the reaction BH3* → BH2* + H* on Ru(10-15) precovered with 2.4 Me-amd per nm², 1.69 nm² cell, Me-amd: N,N'-dimethylacetamidinate by RPBE//rev-vdW-DF2 (remark: any barrier to entering the layer is left out; the top lies below the separated reactants or products) => ETS − E(gas-phase reactant) -2.15 eV
the reaction MoO2Br2* → MoOBr2* + O* on Mo(321) precovered with 5.4 Si per nm², 1.11 nm² cell by r2SCAN+rVV10//rev-vdW-DF2 (remark: the same calculation in rev-vdW-DF2 missed its lab check on clean surfaces' barriers) => ETS − E(gas-phase reactant) -4.11 eV, transition-state destabilization relative to the clean surface, both energies referenced to the gas (positive = less stable) 2.86 eV
reaction Rh(CH2CHCHCH2)(Cp)* → Rh(CH2CHCCH2)(Cp)* + H* on Rh(111) precovered with 7.6 CO per nm², 1.57 nm² surface supercell by RPBE//rev-vdW-DF2 => ETS − E(gas-phase reactant) 2.75 eV, transition-state destabilization relative to the clean surface, both energies referenced to the gas (positive = less stable) 2.43 eV